Calculated properties

At the HSE06 level, a vacancy of Si next to interstitial O in diamond cubic Si (Fd-3m) (charge -1, spin 1/2, about C2v symmetry, nucleus: Si with 4 Si at 2.36 to 2.37 Å, 6.08 Å from the atom with the most spin, mean of 2 alike) shows a Voronoi spin population of the atom of 0.013 electrons, a net s-electron spin within the atom's projector augmented-wave sphere of 0.001 electrons and a p-projected spin magnetization within the atom's PAW sphere of 0.005 electrons.
At the LAK level, Mg2Ni3P (R-3m) (r2SCAN lattice parameters and atomic positions) shows a ballistic conductance per unit area across the (0001) plane of 1.00 ×10¹⁵ S/m², a ballistic conductance per unit area across the (10-10) plane of 0.522 ×10¹⁵ S/m², a ballistic conductance per unit area across the (11-20) plane of 0.505 ×10¹⁵ S/m² and a ballistic conductance per unit area across the (10-11) plane of 0.564 ×10¹⁵ S/m².
According to PBEsol on r²SCAN+rVV10 geometries, a (100) superlattice of anatase TiO2 and GeO2 (1 and 1 cation planes in turn, stress-free, space group P21/m, the ideal anatase cell's axes) (remark: not checked against measurements) has a site-averaged aa component of the Ge Born effective charge tensor of 4.21 e, a mean Born charge of germanium in the b direction of 4.26 e, an avg. Ge Born effective charge (BEC, cc component) of 4.65 e, a site-averaged aa component of the Ti Born effective charge tensor of 6.00 e, a mean Born charge of titanium in the b direction of 6.37 e and an avg. Ti Born effective charge (BEC, cc component) of 4.70 e.
According to r²SCAN+rVV10, the reaction N-H* + SiH2(NEt2)2 → N-SiH(NEt2)2* + H2 (first ligand exchange) on β-Si3N4(0001) (NH2: 6.0/nm², NH: 6.0/nm²) (in-plane supercell area of 1.50 nm²) has a ZPE correction to the activation energy relative to the adsorbed state of -0.10 eV, a ΔE_ZPE of the TS, referenced to infinitely separated reactants of -0.11 eV, a zero-point energy correction to the adsorption energy before reaction of 0.00 eV and a zero-point energy correction to the reaction energy (separated reactants to separated products) of -0.23 eV.